First-principles data

[LAK on r²SCAN geometries] amorphous indium gallium zinc oxide with an atomic ratio of In:Ga:Zn = 5:1:6, O atom (neighbours In at 2.05 Å (which has 3 O), In at 2.08 Å (5 O), In at 2.22 Å (6 O); 3.63 Å from the defect) at an O vacancy (charge +1; the missing O was bonded to 2 In and 2 Zn; nearest metals In at 2.0 Å, Zn at 2.1 Å, In at 2.2 Å, Zn at 2.6 Å and Ga at 3.6 Å) (remark: not checked against measurements; a learned potential made the glass; this form is never the stable one in HSE06): isotropic ¹⁷O hyperfine coupling = -36.2 MHz, principal ¹⁷O hyperfine value (smallest in size) = -24.3 MHz, principal ¹⁷O hyperfine value (middle in size) = -24.5 MHz, principal ¹⁷O hyperfine value (largest in size) = -59.8 MHz
[LAK on r²SCAN geometries] am-InGaZnO₄, O atom (neighbours Ga at 1.93 Å (which has 4 O), Zn at 1.94 Å (4 O), Ga at 2.16 Å (4 O), In at 2.17 Å (5 O); 2.1 Å from the defect) at an O vacancy (charge +1; the missing O was bonded to 1 Ga and 2 Zn; nearest metals Zn at 1.8 Å, Ga at 1.8 Å, Zn at 2.3 Å, Zn at 2.6 Å and Zn at 3.2 Å) (remark: not checked against measurements; a learned potential made the glass; it may ionize in a larger cell; this form is never the stable one in HSE06): isotropic ¹⁷O hyperfine coupling = -64.3 MHz, principal ¹⁷O hyperfine value (smallest in size) = -55.0 MHz, principal ¹⁷O hyperfine value (middle in size) = -55.2 MHz, principal ¹⁷O hyperfine value (largest in size) = -82.7 MHz
[DFT (r2SCAN)] amorphous indium gallium zinc oxide with an atomic ratio of In:Ga:Zn = 3:1:1, O atom (neighbours Zn at 1.95 Å (which has 4 O), Zn at 1.98 Å (3 O), Zn at 2.03 Å (4 O), Zn at 2.11 Å (4 O); 2.7 Å from the defect) at an O vacancy holding two H (charge +1; as two H on metals; the missing O was bonded to 1 In and 3 Zn; nearest metals Zn at 2.0 Å, Zn at 2.1 Å, In at 2.2 Å, Zn at 2.8 Å and Zn at 3.3 Å) (remark: a learned potential made the glass; the structure isn't a minimum in HSE06; this form is never the stable one in HSE06): isotropic ¹⁷O hyperfine coupling = -13.0 MHz, principal ¹⁷O hyperfine value (smallest in size) = 2.2 MHz, principal ¹⁷O hyperfine value (middle in size) = 2.2 MHz, principal ¹⁷O hyperfine value (largest in size) = -43.5 MHz
[LAK on r²SCAN geometries] amorphous oxide of Ga and Zn in the atomic ratio 2:1, O atom (neighbours Ga at 1.82 Å (which has 4 O), Ga at 1.84 Å (3 O), Zn at 2.03 Å (4 O); 3.14 Å from the defect) at an O vacancy holding one H (charge 0; as H on metal; the missing O was bonded to 3 Ga; nearest metals Ga at 1.6 Å, Ga at 1.9 Å, Ga at 2.1 Å, Ga at 3.6 Å and Ga at 3.6 Å) (remark: not checked against measurements; a learned potential made the glass; this form is never the stable one in HSE06): isotropic ¹⁷O hyperfine coupling = -30.9 MHz, principal ¹⁷O hyperfine value (smallest in size) = -21.0 MHz, principal ¹⁷O hyperfine value (middle in size) = -21.7 MHz, principal ¹⁷O hyperfine value (largest in size) = -50.1 MHz
[LAK on r²SCAN geometries] amorphous indium gallium zinc oxide with an atomic ratio of In:Ga:Zn = 1:2:1, O atom (neighbours Ga at 1.82 Å (which has 3 O), Zn at 1.89 Å (5 O), Zn at 1.93 Å (4 O); 2.41 Å from the defect) at an O vacancy (charge +1; the missing O was bonded to 1 In, 2 Ga and 1 Zn; nearest metals Ga at 1.8 Å, In at 1.9 Å, Ga at 2.1 Å, Zn at 2.5 Å and Zn at 3.5 Å) (remark: not checked against measurements; a learned potential made the glass; this form is never the stable one in HSE06): isotropic ¹⁷O hyperfine coupling = -36.1 MHz, principal ¹⁷O hyperfine value (smallest in size) = -25.3 MHz, principal ¹⁷O hyperfine value (middle in size) = -25.7 MHz, principal ¹⁷O hyperfine value (largest in size) = -57.2 MHz
[HSE06 on r²SCAN geometries] amorphous In-Ga-Zn oxide (In:Ga:Zn = 1:1:4), O atom (neighbours Ga at 1.94 Å (which has 3 O), Zn at 1.98 Å (4 O), Ga at 2.08 Å (5 O), In at 2.22 Å (5 O); 2.76 Å from the defect) at an O vacancy (charge +1; the missing O was bonded to 1 Ga and 3 Zn; nearest metals Ga at 1.7 Å, Zn at 1.7 Å, Zn at 2.2 Å, Zn at 2.6 Å and Zn at 2.9 Å) (remark: not checked against measurements; a learned potential made the glass; this form is never the stable one in HSE06): isotropic ¹⁷O hyperfine coupling = -25.0 MHz, principal ¹⁷O hyperfine value (smallest in size) = -15.0 MHz, principal ¹⁷O hyperfine value (middle in size) = -15.2 MHz, principal ¹⁷O hyperfine value (largest in size) = -44.6 MHz
[HSE06 on r²SCAN geometries] amorphous oxide of Ga and Zn in the atomic ratio 5:1, O atom (neighbours Ga at 1.84 Å (which has 4 O), Ga at 1.85 Å (4 O), Ga at 1.93 Å (3 O); 3.67 Å from the defect) at an O vacancy (charge +1; the missing O was bonded to 3 Ga; nearest metals Ga at 1.8 Å, Ga at 2.1 Å, Ga at 2.6 Å, Ga at 3.1 Å and Ga at 3.1 Å) (remark: not checked against measurements; a learned potential made the glass; this form is never the stable one in HSE06): isotropic ¹⁷O hyperfine coupling = -60.4 MHz, principal ¹⁷O hyperfine value (smallest in size) = -52.4 MHz, principal ¹⁷O hyperfine value (middle in size) = -52.6 MHz, principal ¹⁷O hyperfine value (largest in size) = -76.3 MHz
[LAK on r²SCAN geometries] amorphous oxide of In and Ga in the atomic ratio 1:5, O atom (neighbours Ga at 1.85 Å (which has 4 O), Ga at 1.89 Å (3 O), Ga at 1.96 Å (6 O); 3.03 Å from the defect) at an O vacancy (charge +1; the missing O was bonded to 3 Ga; nearest metals Ga at 1.6 Å, Ga at 1.8 Å, Ga at 2.1 Å, Ga at 3.2 Å and Ga at 3.9 Å) (remark: not checked against measurements; a learned potential made the glass; this form is never the stable one in HSE06): isotropic ¹⁷O hyperfine coupling = -44.1 MHz, principal ¹⁷O hyperfine value (smallest in size) = -31.6 MHz, principal ¹⁷O hyperfine value (middle in size) = -31.6 MHz, principal ¹⁷O hyperfine value (largest in size) = -69.0 MHz
[DFT (r2SCAN)] amorphous indium gallium zinc oxide with an atomic ratio of In:Ga:Zn = 1:3:6, O atom (neighbours Zn at 1.96 Å (which has 4 O), Zn at 1.97 Å (4 O), Zn at 1.98 Å (4 O), Zn at 2.10 Å (4 O); 2.47 Å from the defect) at interstitial H (charge 0; as H on metal; nearest metals Zn at 1.7 Å, In at 2.3 Å, Zn at 2.5 Å, Ga at 2.6 Å and Ga at 3.2 Å) (remark: a learned potential made the glass; the structure isn't a minimum in HSE06; this form is never the stable one in HSE06): isotropic ¹⁷O hyperfine coupling = -32.7 MHz, principal ¹⁷O hyperfine value (smallest in size) = -19.1 MHz, principal ¹⁷O hyperfine value (middle in size) = -19.2 MHz, principal ¹⁷O hyperfine value (largest in size) = -60.0 MHz
[DFT (r2SCAN)] am-Ga₂O₃, O atom (neighbours Ga at 1.83 Å (which has 4 O), Ga at 1.85 Å (4 O), Ga at 1.99 Å (4 O); 2.99 Å from the defect) at an O vacancy holding one H (charge 0; as H on metal; the missing O was bonded to 3 Ga; nearest metals Ga at 1.9 Å, Ga at 2.0 Å, Ga at 2.4 Å, Ga at 3.4 Å and Ga at 3.6 Å) (remark: not checked against measurements; a learned potential made the glass; it may ionize in a larger cell; this form is never the stable one in HSE06): isotropic ¹⁷O hyperfine coupling = -193 MHz, principal ¹⁷O hyperfine value (smallest in size) = -188 MHz, principal ¹⁷O hyperfine value (middle in size) = -188 MHz, principal ¹⁷O hyperfine value (largest in size) = -204 MHz
[LAK on r²SCAN geometries] amorphous oxide of Ga and Zn in the atomic ratio 1:1, O atom (neighbours Ga at 1.86 Å (which has 3 O), Ga at 1.88 Å (4 O), Zn at 1.95 Å (4 O); 3.01 Å from the defect) at an O vacancy (charge +1; the missing O was bonded to 1 Ga and 2 Zn; nearest metals Ga at 1.6 Å, Zn at 1.8 Å, Zn at 2.3 Å, Ga at 3.1 Å and Ga at 3.5 Å) (remark: not checked against measurements; a learned potential made the glass; this form is never the stable one in HSE06): isotropic ¹⁷O hyperfine coupling = -40.9 MHz, principal ¹⁷O hyperfine value (smallest in size) = -24.2 MHz, principal ¹⁷O hyperfine value (middle in size) = -24.6 MHz, principal ¹⁷O hyperfine value (largest in size) = -74.1 MHz
[HSE06 on r²SCAN geometries] amorphous In-Ga-Zn oxide (In:Ga:Zn = 1:1:2), O atom (neighbours Ga at 1.82 Å (which has 4 O), Ga at 1.85 Å (3 O), Zn at 1.97 Å (4 O); 3.39 Å from the defect) at an O vacancy (charge +1; the missing O was bonded to 2 Ga and 1 Zn; nearest metals Ga at 1.9 Å, Zn at 2.6 Å, Ga at 2.9 Å, Zn at 3.1 Å and Zn at 3.2 Å) (remark: not checked against measurements; a learned potential made the glass; this form is never the stable one in HSE06): isotropic ¹⁷O hyperfine coupling = -70.1 MHz, principal ¹⁷O hyperfine value (smallest in size) = -58.1 MHz, principal ¹⁷O hyperfine value (middle in size) = -58.8 MHz, principal ¹⁷O hyperfine value (largest in size) = -93.3 MHz